DFT results

Task: estimate the r2SCAN+rVV10 result for Sc2BiSe (P63/mmc).
Answer: intermediate-to-maximum principal plasma frequency ratio 1, solar-weighted absorptance of a planar surface 53 %, visible light transmittance of a film 10 nm thick 32 %, localized surface plasmon resonance quality factor −ε$_1$/ε$_2$ at 633 nm 0.00, optical reflectivity at a wavelength of 633 nm 43 % and reflectivity difference ΔR between polarisations at λ = 633 nm 11 points

Q: What does r2SCAN+rVV10 give for tetragonal La$_2$Te (I4/mmm)?
A: The intermediate-to-maximum principal plasma frequency ratio is 1, the solar-weighted absorptance of a planar surface is 42 %, the visible light transmittance of a film 10 nm thick is 43 %, the localized surface plasmon resonance quality factor −ε$_1$/ε$_2$ at 633 nm is 0.56, the optical reflectivity at a wavelength of 633 nm is 61 % and the reflectivity difference ΔR between polarisations at λ = 633 nm is 11 points.

Q: What does r2SCAN give for orthorhombic Pt$_7$Cu$_5$ (Pmm2)?
A: The intermediate-to-maximum principal plasma frequency ratio is 0.78, the solar-weighted absorptance of a planar surface is 26 %, the visible light transmittance of a film 10 nm thick is 24 %, the localized surface plasmon resonance quality factor −ε$_1$/ε$_2$ at 633 nm is 0.86, the optical reflectivity at a wavelength of 633 nm is 72 % and the reflectivity difference ΔR between polarisations at λ = 633 nm is 5 points.

Task: estimate the r2SCAN result for hexagonal Mn$_3$Fe$_2$Si$_3$ (P6$_3$/mcm).
Answer: intermediate-to-maximum principal plasma frequency ratio 0.60, solar-weighted absorptance of a planar surface 46 %, visible light transmittance of a film 10 nm thick 24 %, localized surface plasmon resonance quality factor −ε$_1$/ε$_2$ at 633 nm 0.00, optical reflectivity at a wavelength of 633 nm 54 % and reflectivity difference ΔR between polarisations at λ = 633 nm 2 points

Task: estimate the r2SCAN result for orthorhombic Nb$_7$B$_4$C$_4$ (Immm).
Answer: intermediate-to-maximum principal plasma frequency ratio 0.95, solar-weighted absorptance of a planar surface 43 %, visible light transmittance of a film 200 nm thick 0.00 %, localized surface plasmon resonance quality factor −ε$_1$/ε$_2$ at 555 nm 0.00, optical reflectivity at a wavelength of 555 nm 58 % and reflectivity difference ΔR between polarisations at λ = 555 nm 22 points

Task: estimate the r2SCAN+rVV10 result for rhombohedral Ca$_2$Au$_{10}$Bi$_3$ (R3m).
Answer: intermediate-to-maximum principal plasma frequency ratio 1, solar-weighted absorptance of a planar surface 43 %, visible light transmittance of a film 10 nm thick 17 %, localized surface plasmon resonance quality factor −ε$_1$/ε$_2$ at 1550 nm 0.00, optical reflectivity at a wavelength of 1550 nm 56 % and reflectivity difference ΔR between polarisations at λ = 1550 nm 4 points

Task: estimate the r2SCAN+D4 result for rhombohedral Tm$_4$S$_3$ (R$\bar{3}$m).
Answer: intermediate-to-maximum principal plasma frequency ratio 1, solar-weighted absorptance of a planar surface 34 % and reflectivity difference ΔR between polarisations at λ = 1064 nm 11 points

Task: estimate the r2SCAN result for hexagonal TiReSi (P$\bar{6}$2m).
Answer: intermediate-to-maximum principal plasma frequency ratio 0.54, solar-weighted absorptance of a planar surface 46 %, visible light transmittance of a film 200 nm thick 0.00 %, localized surface plasmon resonance quality factor −ε$_1$/ε$_2$ at 555 nm 0.00, optical reflectivity at a wavelength of 555 nm 59 % and reflectivity difference ΔR between polarisations at λ = 555 nm 4 points

Q: What does r2SCAN give for cubic Mn$_2$CoAl (F$\bar{4}$3m) (remark: only rough, in a semimetal)?
A: The intermediate-to-maximum principal plasma frequency ratio is 1.

Q: What does r2SCAN give for rhombohedral Ti$_4$CN$_3$ (R$\bar{3}$m)?
A: The intermediate-to-maximum principal plasma frequency ratio is 1, the solar-weighted absorptance of a planar surface is 36 %, the visible light transmittance of a film 10 nm thick is 61 %, the localized surface plasmon resonance quality factor −ε$_1$/ε$_2$ at 633 nm is 0.65, the optical reflectivity at a wavelength of 633 nm is 46 % and the reflectivity difference ΔR between polarisations at λ = 633 nm is 3 points.

Q: What does r2SCAN give for orthorhombic Zr$_2$Se (Pnnm)?
A: The intermediate-to-maximum principal plasma frequency ratio is 0.68, the solar-weighted absorptance of a planar surface is 45 %, the visible light transmittance of a film 10 nm thick is 24 %, the localized surface plasmon resonance quality factor −ε$_1$/ε$_2$ at 633 nm is 0.00, the optical reflectivity at a wavelength of 633 nm is 53 % and the reflectivity difference ΔR between polarisations at λ = 633 nm is 6 points.

Q: What does r2SCAN give for trigonal Mg$_3$Au$_2$In (P$\bar{3}$m1)?
A: The intermediate-to-maximum principal plasma frequency ratio is 1, the solar-weighted absorptance of a planar surface is 18 %, the visible light transmittance of a film 200 nm thick is 0.00 %, the localized surface plasmon resonance quality factor −ε$_1$/ε$_2$ at 555 nm is 1.94, the optical reflectivity at a wavelength of 555 nm is 82 % and the reflectivity difference ΔR between polarisations at λ = 555 nm is 9 points.

Q: What does r2SCAN give for hexagonal ordered Hf$_{0.5}$Ti$_{0.5}$B$_2$ (P6/mmm)?
A: The intermediate-to-maximum principal plasma frequency ratio is 1, the solar-weighted absorptance of a planar surface is 43 %, the visible light transmittance of a film 200 nm thick is 0.00 %, the localized surface plasmon resonance quality factor −ε$_1$/ε$_2$ at 555 nm is 0.00, the optical reflectivity at a wavelength of 555 nm is 54 % and the reflectivity difference ΔR between polarisations at λ = 555 nm is 1 points.

Task: estimate the r2SCAN result for Er5Ni3Al3Ge4 (Pmmn).
Answer: intermediate-to-maximum principal plasma frequency ratio 0.70, solar-weighted absorptance of a planar surface 48 %, visible light transmittance of a film 10 nm thick 24 %, localized surface plasmon resonance quality factor −ε$_1$/ε$_2$ at 633 nm 0.00, optical reflectivity at a wavelength of 633 nm 53 % and reflectivity difference ΔR between polarisations at λ = 633 nm 4 points

Q: What does r2SCAN give for tetragonal YCu$_2$Sn$_2$ (P4/nmm)?
A: The intermediate-to-maximum principal plasma frequency ratio is 1, the solar-weighted absorptance of a planar surface is 41 %, the visible light transmittance of a film 200 nm thick is 0.00 %, the localized surface plasmon resonance quality factor −ε$_1$/ε$_2$ at 555 nm is 0.08, the optical reflectivity at a wavelength of 555 nm is 57 % and the reflectivity difference ΔR between polarisations at λ = 555 nm is 4 points.

Q: What does r2SCAN+rVV10 give for orthorhombic La$_3$Au$_2$N (Cmcm)?
A: The intermediate-to-maximum principal plasma frequency ratio is 0.95, the solar-weighted absorptance of a planar surface is 47 %, the visible light transmittance of a film 10 nm thick is 51 %, the localized surface plasmon resonance quality factor −ε$_1$/ε$_2$ at 633 nm is 0.44, the optical reflectivity at a wavelength of 633 nm is 53 % and the reflectivity difference ΔR between polarisations at λ = 633 nm is 11 points.

Task: estimate the r2SCAN result for Ta3AlC (Cmcm).
Answer: intermediate-to-maximum principal plasma frequency ratio 0.98, solar-weighted absorptance of a planar surface 45 %, visible light transmittance of a film 200 nm thick 0.00 %, localized surface plasmon resonance quality factor −ε$_1$/ε$_2$ at 555 nm 0.00, optical reflectivity at a wavelength of 555 nm 52 % and reflectivity difference ΔR between polarisations at λ = 555 nm 3 points

Q: What does r2SCAN give for trigonal TbScAgGa$_3$ (P3m1)?
A: The intermediate-to-maximum principal plasma frequency ratio is 1, the solar-weighted absorptance of a planar surface is 45 %, the visible light transmittance of a film 200 nm thick is 0.00 %, the localized surface plasmon resonance quality factor −ε$_1$/ε$_2$ at 555 nm is 0.01, the optical reflectivity at a wavelength of 555 nm is 58 % and the reflectivity difference ΔR between polarisations at λ = 555 nm is 7 points.

Q: What does r2SCAN give for orthorhombic Cu$_3$Cr$_4$Se$_8$ (Imm2)?
A: The intermediate-to-maximum principal plasma frequency ratio is 0.93, the solar-weighted absorptance of a planar surface is 65 %, the visible light transmittance of a film 10 nm thick is 37 %, the localized surface plasmon resonance quality factor −ε$_1$/ε$_2$ at 633 nm is 0.00, the optical reflectivity at a wavelength of 633 nm is 36 % and the reflectivity difference ΔR between polarisations at λ = 633 nm is 2 points.

Q: What does r2SCAN give for Sr2Zn6Si3 (P-62m)?
A: The intermediate-to-maximum principal plasma frequency ratio is 0.49, the solar-weighted absorptance of a planar surface is 51 %, the visible light transmittance of a film 200 nm thick is 0.00 %, the localized surface plasmon resonance quality factor −ε$_1$/ε$_2$ at 555 nm is 0.00, the optical reflectivity at a wavelength of 555 nm is 53 % and the reflectivity difference ΔR between polarisations at λ = 555 nm is 3 points.

Task: estimate the r2SCAN result for Sr3PtZn3 (Imm2).
Answer: intermediate-to-maximum principal plasma frequency ratio 0.76, solar-weighted absorptance of a planar surface 36 %, visible light transmittance of a film 200 nm thick 0.00 %, localized surface plasmon resonance quality factor −ε$_1$/ε$_2$ at 555 nm 0.86, optical reflectivity at a wavelength of 555 nm 62 % and reflectivity difference ΔR between polarisations at λ = 555 nm 30 points

Task: estimate the r2SCAN result for Cr5Se8 (C2/m).
Answer: intermediate-to-maximum principal plasma frequency ratio 0.96, solar-weighted absorptance of a planar surface 64 %, visible light transmittance of a film 10 nm thick 42 %, localized surface plasmon resonance quality factor −ε$_1$/ε$_2$ at 633 nm 0.00, optical reflectivity at a wavelength of 633 nm 34 % and reflectivity difference ΔR between polarisations at λ = 633 nm 4 points

Q: What does r2SCAN give for orthorhombic Cu$_5$Si$_2$ (Cmcm)?
A: The intermediate-to-maximum principal plasma frequency ratio is 0.95, the solar-weighted absorptance of a planar surface is 21 %, the visible light transmittance of a film 200 nm thick is 0.00 %, the localized surface plasmon resonance quality factor −ε$_1$/ε$_2$ at 555 nm is 1.59, the optical reflectivity at a wavelength of 555 nm is 68 % and the reflectivity difference ΔR between polarisations at λ = 555 nm is 36 points.

Q: What does r2SCAN+rVV10 give for tetragonal Cu$_8$As (I4/mmm)?
A: The intermediate-to-maximum principal plasma frequency ratio is 0.93, the solar-weighted absorptance of a planar surface is 26 %, the visible light transmittance of a film 10 nm thick is 31 %, the localized surface plasmon resonance quality factor −ε$_1$/ε$_2$ at 633 nm is 1.04, the optical reflectivity at a wavelength of 633 nm is 71 % and the reflectivity difference ΔR between polarisations at λ = 633 nm is 1 points.